First-principles data

| Formula | Case | Theory | Density of states within about 0.2 eV of the Fermi level [states/eV per atom] |
|---|---|---|---|
| ZrMoS₄ | nanosheet, +1% biaxial strain in its plane | RPBE | 0.589 |